Computed values

Calculations on a Hf atom (bonded to 6 O at 2.08 to 2.19 Å; 2.2 Å from the defect's centre; 3.5 Å into the orthorhombic Hf0.5Zr0.5O2 from the interface) at an O vacancy (charge +1; spin moment 1 μB; 4.5 Å into the orthorhombic Hf0.5Zr0.5O2 from the interface) in a stack of amorphous SiO2 with an orthorhombic Hf0.5Zr0.5O2(100) overlayer with PBEsol ΔSCF on HSE06 geometries (remark: atoms' shifts narrowly missed their lab check; one small model of the interface; the alloy is an ordered stand-in; includes a move of the unpaired electrons, which photoemission may not show; the frozen core made Hf's shifts 21% too large in test molecules) yield a final-state (screening) part of the Hf 4f shift (relative to the same atom without the defect) of -0.32 eV.